1. regular O site near the interface between amorphous InGaZnO4 and amorphous Al2O3 on top of it, 3.9 Å into the amorphous InGaZnO4 from interface 2, total charge +1, reaction: O-H → H on another O, sought towards the channel's middle: HISS (remark: one path at one site in one model; may include a change elsewhere in the stack; the products have a lower arrangement; not checked against measurements) reverse barrier 0.82 eV
2. an O vacancy in amorphous In2O3, 180-atom sample no. 3: HSE06 + transition-state theory with r²SCAN prefactors (remark: a learned potential made the glass; not checked against measurements) log10 of the defect's diffusivity in cm²/s (charge +2, at 100 °C) -17.3, log10 of the defect's diffusivity in cm²/s (charge +2, at 200 °C) -14.1, log10 of the defect's diffusivity in cm²/s (charge +2, at 300 °C) -12.0, log10 of the defect's diffusivity in cm²/s (charge +2, at 400 °C) -10.5
3. gaseous ZnMe2(thf)⁺, doublet, cation of: dimethyl(tetrahydrofuran)zinc: ωB97X-D3(BJ) shortest Zn-C distance (center to ligand) 1.959 Å, longest Zn-C distance (center to ligand) 2.198 Å, Zn-O distance 1.950 Å, C-Zn-C angle 107 degrees, smallest C-Zn-O angle 106 degrees, largest C-Zn-O angle 147 degrees
4. bare Cu(111), reaction [C4H10O3P]* + Ru(tmm)(CO)3 → [C4H10O3P]Ru(tmm)(CO)2* + CO (Ru(tmm)(CO)3 = tricarbonyl(trimethylenemethane)ruthenium) at a full inhibitor layer of butylphosphonic acid (bound by BuPO3H2 → PC4H10O3* + ½ H2; 5.4 per nm²), less one molecule per cell,, 1.48 nm² cell: optB88-vdW//r²SCAN+rVV10 (remark: not checked against measurements; from a constrained structure, not a true saddle; the products lie above the transition state; the reference layer relaxed to a lower form; the top may be a constrained point on the way into the layer) transition-state energy (relative to the separated reactants) 2.46 eV
5. α-AlF3(01-12) at its fivefold-coordinated site, ligand transfer F* + Hhfac → hfac* + HF, which hands hfac to a top Al atom (originally bonded to 5 F), 1.92 nm² supercell: HSE06-D3(BJ)//r²SCAN+rVV10 (remark: not checked against measurements) adsorption energy before reaction (negative if bound) -1.58 eV, reaction energy (from the separated reactants to the separated products) -0.94 eV
6. amorphous In-Ga-Zn oxide (In:Ga:Zn = 1:1:4), Ga atom (bonded to 4 O; to 5 O without the defect; 1.90 Å from the defect) at an O vacancy (charge +2; the missing O was bonded to 1 In, 1 Ga and 1 Zn; nearest metals Ga at 1.9 Å, In at 2.1 Å, Zn at 2.3 Å, Zn at 3.2 Å and Zn at 3.3 Å): DFT (r2SCAN) (remark: such values missed their lab check; a learned potential made the glass; includes a lasting rearrangement of the glass) quadrupole coupling C_Q of ⁷¹Ga -11.1 MHz, field-gradient asymmetry η 0.40
7. AlH2F(a) → AlH2(a) + F(a) on the Mo(110) facet: rev-vdW-DF2 (remark: this method missed its lab check) activation barrier from the adsorbed reactant 1.03 eV, energy of the transition state relative to the gas-phase reactant -1.97 eV
8. amorphous HfO2 with 6.7 OH per nm², reaction O-[C4H12NSi]* + HfI4 → O-HfI3* + [C4H12NSi]I at a full inhibitor layer of bis(dimethylamino)dimethylsilane (bound by SiMe2(NMe2)2 + H* → SiC4H12N* + C2H7N; 1.7 per nm²), less one molecule per cell,, 1.19 nm² cell: r²SCAN+rVV10 (remark: not checked against measurements; one patch of a glass that a learned potential made) transition-state energy (relative to the separated reactants) 0.16 eV, activation barrier (from the adsorbed state) 1.48 eV, reaction energy (from the separated reactants to the adsorbed products) -0.78 eV, reaction energy (from the separated reactants to the separated products) 0.13 eV
9. aqueous cleavage of the Si-O bond of SiH3-OSiH3 (a cluster model of hydrogen silsesquioxane) by acid hydrolysis with H3O⁺, 3 extra explicit H2O, [etchant] = 1 M, associative pathway: DLPNO-CCSD(T)/CBS//B3LYP-D4 plus ωB97M-V/SMD solvation (remark: this method missed its lab check; the change with temperature is unreliable; probably too high, as the hydronium must stay beside the bond) log10 of the Eyring rate per bond in s⁻¹ (80 °C, 1 mol/L of etchant) -0.2, log10 of the Eyring rate per bond in s⁻¹ (160 °C, 1 mol/L of etchant) 0.6
10. hydrolytic Si–Br scission in SiH3-Br by H3O⁺ under acidic aqueous conditions, 3 extra explicit H2O, [etchant] = 1 M, associative pathway: PBE0-D3(BJ)/SMD//B3LYP-D4 (remark: this method missed its lab check; the change with temperature is unreliable; rough, as its top isn't a saddle; probably too high, as the hydronium must stay beside the bond) log10 of the Eyring rate per bond in s⁻¹ (80 °C, 1 mol/L of etchant) 3.8, log10 of the Eyring rate per bond in s⁻¹ (160 °C, 1 mol/L of etchant) 3.9
11. m-ZrO2, interstitial H atom (H_i), charge +1, C1 symmetry, local vibrational mode: the 2nd highest of 2, a bend or wag of H across its bond to O: HSE06 at r²SCAN's lattice harmonic wavenumber 961 cm-1
12. SiO2 film on the Ge(001) substrate, Ge atom (bonded to 4 Ge at 2.44 to 2.47 Å; 8.0 Å into the Ge from the interface) in a stack: hybrid DFT (HSE06) (remark: one small model of the interface) intrinsic-atomic-orbital (IAO) charge of Ge (ground state) 0.00 e
13. amorphous SiO2 with 4.1 OH per nm², band of the Hf-N stretch of N bonded to two C and Hf (mixed with the skeletal bend at N bonded to two C and Hf; one mode per cell) at the reacting site after the step O-H* + O-Hf(C5H5)(NMe2)2* → (O)2Hf(C5H5)(NMe2)* + HNMe2 (earlier: HfCp(NMe2)3 binds at O-H and loses NMe2 as HNMe2), 1.5 nm² cell: DFT (PBEsol) (remark: such values missed their lab check in r2SCAN+rVV10; one small patch, and a learned potential made the glass; the product may have lower forms; less sure, as it couples to atoms that were held) harmonic wavenumber 498 cm-1
14. gas-phase dissociative ionization e⁻ + MoMeCl5 → MoMeCl4 + Cl⁺ + 2 e⁻: B2GP-PLYP-D3(BJ)//ωB97X-D3(BJ) (remark: not checked against measurements) thermochemical threshold energy at 0 K 14.43 eV
15. the Al adatom on Al-terminated L12 Al3Lu(110), ideal cut, lowest-energy termination: DFT (PBEsol) (remark: the same calculation in r2SCAN missed its lab check on pure metals' adatoms; this ideal face wouldn't be stable in equilibrium) migration barrier (along [001]) 0.96 eV, migration barrier (across [001]) 0.83 eV
16. adsorbed cyclo-CH(CH2CH3)CH2CH2CH2CH2 on the (211) surface of rhodium: detailed balance with unit sticking on r²SCAN+rVV10//rev-vdW-DF2 (remark: the same calculation in rev-vdW-DF2 missed its lab check on binding energies; the slab's lower magnetic state isn't used) log10 of the desorption rate constant in s⁻¹ (200 °C) 3.7, log10 of the desorption rate constant in s⁻¹ (300 °C) 6.0, log10 of the desorption rate constant in s⁻¹ (400 °C) 7.6